Simulation summary

We ran SevenNet-0 (machine-learned potential) on an ultrathin sheet of BrMoTe4 (uniaxial strain εyy = -1%, y in-plane and ⊥ shortest lattice vector) (remark: without LO-TO splitting) and found that its top optical phonon is 205 cm⁻¹.